Simulation summary

* InGaSnO5 (P2/m, monoclinic): r²SCAN's bands fitted to HSE06's (with spin-orbit coupling) HSE06+SOC band gap of the bands used 3.26 eV
* Ba2Bi2O5 (P21/c, monoclinic): r²SCAN's bands fitted to HSE06's (with spin-orbit coupling) HSE06+SOC band gap of the bands used 2.96 eV
* Ag2ZnGeTe4 (I-4, tetragonal): r²SCAN's bands fitted to HSE06's (with spin-orbit coupling) HSE06+SOC band gap of the bands used 0.86 eV
* cubic antiperovskite Sr3BiN: r²SCAN's bands fitted to HSE06's (with spin-orbit coupling) HSE06+SOC band gap of the bands used 0.59 eV
* Ag2GaBO4 (I-4, tetragonal): r²SCAN's bands fitted to HSE06's (with spin-orbit coupling) HSE06+SOC band gap of the bands used 2.03 eV
* BaP8 (P-1, triclinic): r²SCAN's bands fitted to HSE06's (with spin-orbit coupling) HSE06+SOC band gap of the bands used 1.44 eV
* ZnGaAsS (R3m, rhombohedral): r²SCAN's bands fitted to HSE06's (with spin-orbit coupling) HSE06+SOC band gap of the bands used 1.81 eV
* AgInTeSe (Cc, monoclinic), temperature: 300, bands: hse06, carriers: holes, doping: 19: r²SCAN's bands fitted to HSE06's (with spin-orbit coupling) HSE06+SOC band gap of the bands used 0.81 eV
* Sc2GeTe4 (C2/m, monoclinic): r²SCAN's bands fitted to HSE06's (with spin-orbit coupling) HSE06+SOC band gap of the bands used 0.66 eV
* ilmenite-type CuVO3 (R-3, rhombohedral), temperature: 900, bands: hse06, carriers: holes, doping: 19: r²SCAN's bands fitted to HSE06's (with spin-orbit coupling) HSE06+SOC band gap of the bands used 1.55 eV
* Rb2Sn2O3 (R-3m, rhombohedral): r²SCAN's bands fitted to HSE06's (with spin-orbit coupling) HSE06+SOC band gap of the bands used 1.65 eV
* GeSiO4 (I-4): r²SCAN's bands fitted to HSE06's (with spin-orbit coupling) HSE06+SOC band gap of the bands used 6.74 eV